Computed values

Compound, Symmetry, Case, Theory, Remark, Result
diamond cubic Si, Fd-3m, "Sn-Zn pair (Sn_Si–Zn_Si), charge 0, atom: Si with 1 Zn at 2.31 Å and 3 Si at 2.34 to 2.36 Å, 2.3 Å from the defect", PBEsol ΔSCF on r²SCAN geometries, such values missed their lab check; one k-point can split like atoms by about 0.3 eV; the frozen core may make Si's shifts 10 to 20% too large, Si 2p core-electron binding energy shift (ΔCEBE) relative to the pristine lattice -0.61 eV
α-cristobalite SiO2(101) with a single-silanol density of 4.9 nm⁻², -, "band of the antisymmetric C-H stretch of CH3 bonded to N (the higher in wavenumber of 2 such; 3 modes per cell) at the reacting site after the step O-H* + HfCp(NMe2)3 → O-Hf(C5H5)(NMe2)2* + HNMe2, 1.6 nm² surface cell", GGA-PBEsol, "not checked against measurements; the product may have lower forms; rough, from few k-points", in-plane IR intensity per cell (x + y) 32 km/mol
ligand-exchange pathway from AlH(CH3)2 + SiH2Cl2 to AlH(CH3)Cl + SiH2ClCH3 in the gas phase, -, -, ωB97M-V//ωB97X-D3(BJ), -, Eckart-barrier tunneling enhancement factor at the highest saddle point at 100 °C 1; Eckart-barrier tunneling enhancement factor at the highest saddle point at 200 °C 1; Eckart-barrier tunneling enhancement factor at the highest saddle point at 300 °C 1; Eckart-barrier tunneling enhancement factor at the highest saddle point at 400 °C 1
gaseous PtOBr2, -, name: dibromooxoplatinum, ωB97X-D3(BJ), a ground state's spin is unsure, zero-point energy correction 0.104 eV
Cu2O(100) with 5.6 bridging OH per 100 Å² (model for the native oxide on copper), -, "reaction O-H* + MoCl5 → O-MoCl4* + HCl at a full inhibitor layer of aniline (bound by aniline + OH* → C6H6N* + H2O; 4.2 per nm²), surface cell area 1.43 nm²", r²SCAN+rVV10, -, "d_TS(H–Cl), reacting atoms 1.38 angstrom; d_TS(Mo–O), reacting atoms 1.85 angstrom; d_TS(O–H), reacting atoms 1.51 angstrom; d_TS(Mo–Cl), reacting atoms 2.74 angstrom"
4H-SiC, P63mc, "C on Si's site next to interstitial H, 4H polytype, charge 0, spin 1/2, on the hexagonal site of Si, about Cs symmetry, nucleus: C with 1 H at 1.09 Å and 3 Si at 1.85 Å, 2.74 Å from the atom with the most spin", r²SCAN on HSE06 geometries, in a test radical the isotropic part was over 25% off the all-electron value, isotropic HFCC for ¹³C 47.2 MHz; anisotropic ¹³C HFC A_aniso (A∥ = A_iso + 2A_aniso) 6.29 MHz
fluorinated m-HfO2(-111) with 18.3 F/nm², -, "etch step *HfF5 + *O + HF(g) + HF(g) → *HfF5-F + *O-H + HF(g) (HF splitting its H-F bond over HfF5 and O, with a second HF as the proton's relay), 1.31 nm² supercell", r²SCAN+rVV10, "not checked against measurements; other bonds change too; the product isn't quite the equation's; the surface is metastable, as it has a lower form", "reaction energy at infinite separation of both reactants and products 0.06 eV; ΔE from separated reactants to adsorbed products, prior to desorption -0.47 eV; desorption energy of the volatile product 0.53 eV"
gaseous TePhCl, -, -, PBE0-D3(BJ), -, "R(Te-C), central atom-ligand 2.098 angstrom; R(Te-Cl), central atom-ligand 2.347 angstrom; intrinsic atomic orbital (IAO) charge of the central Te atom 0.45 e; net Bader charge on the Te center 0.69 e"